According to HSE06+D3(BJ), W on Hf's site near the interface of amorphous HfO2 on monolayer WSe2 (5.9 Å into the amorphous HfO2 from interface 1, at a site bonded to 7 O) (remark: one site in one model; one charge is only metastable; the glass itself may hold the carrier; not converged with the cell's size; this method missed its lab check) has a 0/-1 transition energy above the valence-band top of single-layer WSe2 of 2.09 eV, an ε(0/-1) below the CBM of monolayer WSe2 of -0.34 eV, an ε(0/-1) − E_VBM, a-HfO2 of 4.43 eV and a trap level (0/-1) below EC of a-HfO2 of 1.13 eV.